Simulation summary

CdTlPS<sub>4</sub> (space group P2<sub>1</sub>/m, no. 11) was studied in r2SCAN+rVV10, where its nearest neighbours (P–S) equals 2.02 Å, its nearest neighbours (Cd–S) equals 2.60 Å and its nearest neighbours (Tl–S) equals 3.15 Å.
Within DFT (r2SCAN), Cd<sub>3</sub>RuY<sub>10</sub> (space group P6<sub>3</sub>/mmc) is found to have a nearest neighbours (Y–Ru) of 2.77 Å and a nearest neighbours (Y–Cd) of 3.11 Å.
La2MgAl3 (space group R-3m) was studied in DFT (r2SCAN), where its nearest neighbours (Mg–Al) equals 2.90 Å and its nearest neighbours (La–La) equals 3.36 Å.
Within DFT (r2SCAN), C<sub>2</sub>HoMo (space group Pnma) is found to have a nearest neighbours (Mo–C) of 2.01 Å and a nearest neighbours (Ho–C) of 2.44 Å.
Within DFT (r2SCAN), SrCaPd2Al4 (space group Amm2) is found to have a nearest neighbours (Pd–Al) of 2.54 Å, a nearest neighbours (Ca–Pd) of 2.97 Å and a nearest neighbours (Sr–Pd) of 2.98 Å.
CeKSe<sub>4</sub>Si (space group P2<sub>1</sub>) was studied in r2SCAN+rVV10, where its nearest neighbours (Si–Se) equals 2.25 Å, its nearest neighbours (Ce–Se) equals 2.99 Å and its nearest neighbours (K–Se) equals 3.34 Å.
Ni<sub>2</sub>Pt (space group C2/m) was studied in DFT (r2SCAN), where its nearest neighbours (Ni–Ni) equals 2.43 Å and its nearest neighbours (Ni–Pt) equals 2.55 Å.
Br<sub>2</sub>FInV (space group P4/mmm) was studied in r2SCAN+U, where its nearest neighbours (V–F) equals 2.03 Å, its nearest neighbours (V–Br) equals 2.71 Å and its nearest neighbours (In–Br) equals 3.38 Å.
Mg<sub>4</sub>Pt<sub>15</sub>Y (space group P4/mmm) was studied in DFT (r2SCAN), where its nearest neighbours (Mg–Pt) equals 2.77 Å, its nearest neighbours (Pt–Pt) equals 2.77 Å and its nearest neighbours (Y–Pt) equals 2.81 Å.
Within DFT (r2SCAN), Ca<sub>3</sub>I<sub>2</sub>N<sub>2</sub>Yb (space group P3m1) is found to have a nearest neighbours (Yb–N) of 2.46 Å, a nearest neighbours (Ca–N) of 2.48 Å, a nearest neighbours (Yb–I) of 3.23 Å and a nearest neighbours (Ca–I) of 3.26 Å.
Within DFT (r2SCAN), SrCa6Zn2 (space group C2/m) is found to have a nearest neighbours (Ca–Zn) of 3.10 Å and a nearest neighbours (Sr–Zn) of 3.59 Å.
Au<sub>2</sub>CuZn (space group P4/mmm) was studied in DFT (r2SCAN), where its nearest neighbours (Cu–Au) equals 2.68 Å and its nearest neighbours (Au–Zn) equals 2.71 Å.
NiSb<sub>2</sub>F<sub>8</sub>·6H<sub>2</sub>O (space group P2<sub>1</sub>/c) was studied in r2SCAN+U+rVV10, where its nearest neighbours (O–H) equals 0.98 Å, its nearest neighbours (H–F) equals 1.64 Å, its nearest neighbours (Sb–F) equals 1.94 Å and its nearest neighbours (Ni–O) equals 2.05 Å.
Ca2RhIrGa (space group Imm2) was studied in DFT (r2SCAN), where its nearest neighbours (Ir–Ga) equals 2.51 Å, its nearest neighbours (Rh–Ga) equals 2.53 Å and its nearest neighbours (Ca–Rh) equals 3.00 Å.
Within r2SCAN+rVV10, C<sub>10</sub>H<sub>12</sub>CdCl<sub>2</sub>CuN<sub>4</sub>O<sub>7</sub> (space group P-1) is found to have a nearest neighbours (O–H) of 0.97 Å, a nearest neighbours (C–H) of 1.08 Å, a nearest neighbours (C–O) of 1.24 Å, a nearest neighbours (C–N) of 1.32 Å, a nearest neighbours (Cu–O) of 1.95 Å and a nearest neighbours (H–Cl) of 2.17 Å.
Al<sub>3</sub>Mg<sub>3</sub>PdSn<sub>2</sub> (space group P-62m) was studied in DFT (r2SCAN), where its nearest neighbours (Pd–Al) equals 2.61 Å, its nearest neighbours (Mg–Pd) equals 2.68 Å and its nearest neighbours (Al–Sn) equals 2.82 Å.